With HSE06, we obtain for the Li_Ga–V_O pair in beta-Ga2O3 (on the Ga site with 4 O neighbours at a mean 1.84 Å and the O site with 3 Ga neighbours at a mean 1.91 Å, net spin 1 μB at charge +1 and 0 μB at charge 0) (remark: the host also self-traps holes; such energies were too low in their lab check) a vertical photoionisation energy for hole release from charge state +1 of 2.35 eV.
With optB86b-vdW on r²SCAN geometries, we obtain for Sn diffusion via vacancies in cubic NbC in Fm-3m, cubic (on C's site, paired with a vacancy of C) (remark: not checked against measurements; activation energies built on it missed their lab check) a migration energy for three-dimensional diffusion of 2.85 eV and a highest transition-state energy among the impurity hops, referenced to the ground-state impurity–vacancy complex of 2.52 eV.
Calculations on cyclo[C(CH3)(NCH3)N(CH3)SiH2] on NiSi(010), terminated by both Ni and Si, axes b < a < c with r²SCAN+rVV10//rev-vdW-DF2 (remark: the same calculation in rev-vdW-DF2 missed its lab check; a bond is so stretched that an adsorbate may be little more than its pieces; some starts fell apart, so it may be short-lived) yield a formation energy (gas-phase reference states: CH4, NH3, SiH4, H2) of 2.96 eV.
With RPBE, we obtain for near-interface oxygen vacancy in a-HfO2/a-SiO2, structural model 2 (5.4 Å into the amorphous HfO2 from interface 1, total charge 0, reaction: among the atoms of the O vacancy + H2, a step that breaks Hf-H, Hf-H, Hf-H and Hf-O and forms Hf-H, Hf-H, Hf-O, Hf-H and Hf-O) (remark: one path at one site in one model; a more direct path may be much lower; not checked against measurements) a transition-state energy relative to the isolated neutral site and gas-phase H2 of 0.03 eV.
With HSE06 on r²SCAN+rVV10 geometries, we obtain for tetragonal (P42/nmc) ZrO2 with Al on 6.25% of the cation sites and compensating vacancies on 1.56% of the O sites, with the dopants filling adjacent cation planes in turn, normal to the polar phase's c axis (stress-free, Zr30Al2O63 cell) (remark: not checked against measurements) an offset of the highest occupied level from that of the polar Pca2_1 phase, aligned at the anions of -0.07 eV and a conduction-band-minimum shift from the polar Pca21 phase's value, anion-aligned of -0.09 eV.
With rev-vdW-DF2, we obtain for IrO3 on Ir(100) (remark: some starts fell apart, so it may be short-lived) a shortest bond from adsorbate Ir to surface Ir of 2.53 Å, a d(O_ads–Ir_surf), shortest of 1.88 Å and a longest Ir–O bond in the adsorbed species of 1.95 Å.
With r²SCAN on r²SCAN+rVV10 geometries, we obtain for an O atom (bonded to C) of intact adsorbed Co(CO)3(NO) on adsorbate-free Ru(0001) (coverage 0.99 per nm²) (remark: partly dissociated, with a bond stretched by over 18%) an atoms-in-molecules (AIM) charge on O in the ground state of -1.11 e.
Calculations on an In atom (bonded to 6 O; 3.83 Å from the defect) at interstitial H (charge -1; as H on metal; nearest metals In at 1.8 Å, In at 2.3 Å, In at 2.4 Å, In at 3.6 Å and In at 3.7 Å) in amorphous oxide of In and Zn in the atomic ratio 5:1 with r²SCAN (remark: not checked against measurements; a learned potential made the glass; usually not the lowest form at this charge; includes a lasting rearrangement of the glass; without the cell's charged background, about 0.2 eV higher per unit of positive charge; with the core hole its sign may differ) yield an initial-state ΔBE(In 1s) vs. the In mean in the defect-free film of -0.24 eV and a defect-induced initial-state shift in the In 1s binding energy of the same atom of 0.05 eV.
With LAK on r²SCAN geometries, we obtain for an O atom (bonded to 1 Ga and 2 Zn; 3.86 Å from the defect) at interstitial H (charge -1; as a hydroxyl; nearest metals Zn at 2.4 Å, Zn at 2.4 Å, Ga at 2.5 Å, Zn at 2.9 Å and Zn at 3.1 Å) in amorphous oxide of Ga and Zn in the atomic ratio 1:2 (remark: such values missed their lab check; a learned potential made the glass; metals trap two of the electrons, and in HSE06 such forms are almost never as stable as charge +1; includes a lasting rearrangement of the glass) a ¹⁷O QCC (C_Q) of 4.44 MHz.
With PBEsol ΔSCF on HSE06 geometries, we obtain for an O atom (bonded to 2 Hf at 2.05 to 2.21 Å and 2 Zr at 2.14 to 2.83 Å; 4.9 Å from the defect's centre; 2.8 Å into the amorphous Hf0.5Zr0.5O2 from the interface) at an O vacancy (charge +2; 5.6 Å into the amorphous Hf0.5Zr0.5O2 from the interface) in a stack of amorphous Hf0.5Zr0.5O2 on amorphous SiO2 (remark: atoms' shifts narrowly missed their lab check; one small model of the interface; includes a wider rearrangement of the stack) an O 1s binding energy shift with respect to the same atom without the defect of 0.24 eV, an initial-state contribution to the O 1s core-level shift relative to the same atom without the defect of 0.32 eV and a screening part of the defect-induced O 1s core-level shift (same atom, with vs. without the defect) of -0.08 eV.
Calculations on SiH2Cl2 on a clean Si(111) slab with a (2×2) adatom–rest-atom structure (coverage 0.65 per nm², intact) with ωB97M-V//r²SCAN+rVV10 (remark: the same calculation in r2SCAN+rVV10 missed its lab check; at best metastable, as a reacted form is lower in r2SCAN+rVV10) yield an electronic adsorption energy ΔE_ads, exothermic negative of -0.51 eV.
Calculations on interstitially dissolved N in the subsurface region of Ti5Si3(0001) terminated by Si and Ti (the most weakly bound atom of an adsorbed layer of 10.4 N atoms/nm² (5 per cell), with the others left on the surface, most stable site 2.15 to 4.3 Å deep) with RPBE on rescaled rev-vdW-DF2 geometries (remark: the same calculation in rev-vdW-DF2 missed its lab check on pure metals; metastable, as a structure with one of the layer's atoms under the surface lies lower; reference state: metastable, as a structure with one of the layer's atoms under the surface lies lower) yield an energy relative to the adsorbed state N* of -2.93 eV.
With RPBE, we obtain for Au_2/NiAl(110) (clean surface) (unreacted with the surface) (remark: the same calculation in r2SCAN+rVV10 missed its lab check) a total energy difference, heaped or upright configuration minus flat-lying configuration of 1.03 eV.
Calculations on a surface O atom (bonded to 4 La; 1.1 Å below the adsorbate-free surface's top heavy atom) beside reacted SiH2I2 (split into H2ISi (on La and O) and I (on La)) on pristine hexagonal La2O3(0001) (coverage 0.83 per nm²) with HSE06 ΔSCF on r²SCAN+rVV10 geometries (remark: its lab check passed, but had no case like this; other products may be lower; a little less sure, as it converged slowly) yield an O 1s core ionization energy (relative to the vacuum level of the surface with no adsorbate, calibrated using one experimental peak) of 532.80 eV.
With r²SCAN+rVV10//rev-vdW-DF2, we obtain for the reaction AlH2Cl* → AlHCl* + H* on Al/Ru-terminated RuAl(110) (remark: the same calculation in rev-vdW-DF2 missed its lab check; the slab's lower magnetic state isn't used) a forward barrier E_a,fwd, referenced to the adsorbed reactant of 0.03 eV and a transition-state energy referenced to the vapor-phase reactant of -4.32 eV.
With harmonic transition-state theory on RPBE//rev-vdW-DF2, we obtain for splitting of chemisorbed C2H5 into adsorbed C2H4 and a hydrogen adatom on Si-terminated Mo5Si3(110) a log10 k_fwd (s⁻¹) at 200 °C of -0.8, a log10 k_fwd (s⁻¹) at 300 °C of 1.5, a log10 k_fwd (s⁻¹) at 400 °C of 3.1 and a log₁₀(k_−1/s⁻¹), reverse step, per site with θ = 1 for each reacting adsorbate, T = 300 °C of -1.0.